Simulation summary

| formula | symmetry | case | theory | result |
|---|---|---|---|---|
| TiPbO2S | P4mm | - | GW (G₀W₀@PBE) | theoretical direct gap Eg,dir 2.702 eV |
| AlPdTiAs | Pmn21 | +1.6% [010] uniaxial strain | DFT (PBE) | d_max from As to its first coordination shell 2.859 Å; mean transverse strain ε_trans -0.502 % |